{"formula": "4H-SiC", "case": "Li interstitial defect, in the lowest form on its migration path", "xc": "r2SCAN", "remark": "a rival form or path lies close; not checked against measurements", "lowest principal elastic dipole moment at charge +1 and E_F = E_v (positive sign: defect expands the lattice) [eV]": 3.9, "second-largest principal value of the elastic dipole tensor P_ij at q = +1 with the Fermi level at the valence band edge (positive sign for expansion) [eV]": 8.5, "largest principal value of the elastic dipole tensor in charge state +1 with the Fermi level at the VBM (positive for lattice expansion) [eV]": 8.5}
{"formula": "m-HfO2", "case": "Si-on-Hf substitution next to a Cu interstitial defect, in its lowest form at each charge", "xc": "HSE06", "remark": "not checked against measurements", "lowest principal elastic dipole moment at charge +3 and E_F = E_v (positive sign: defect expands the lattice) [eV]": -9.2, "second-largest principal value of the elastic dipole tensor P_ij at q = +3 with the Fermi level at the valence band edge (positive sign for expansion) [eV]": 6.6, "largest principal value of the elastic dipole tensor in charge state +3 with the Fermi level at the VBM (positive for lattice expansion) [eV]": 14.2}